Calculations on plumbic chloride in I-42m with r2SCAN+D3(BJ) (remark: without LO-TO splitting) yield a highest zone-center phonon of 331 cm⁻¹.
With HSE06, we obtain for Cs3Ag2Br in P4/mmm (on the lattice of Cs3Ag2I) (remark: without LO-TO splitting) a highest zone-center phonon of 68 cm⁻¹.
Calculations on BaPdZn2 in R-3m (+3.6% biaxial strain in the (0001) plane, other dimensions held) with PET-OMAD-S (machine-learned potential) (remark: without LO-TO splitting) yield a highest zone-center phonon of 146 cm⁻¹.
Calculations on AuCd in Pnma with PBEsol (remark: without LO-TO splitting) yield a highest zone-center phonon of 156 cm⁻¹.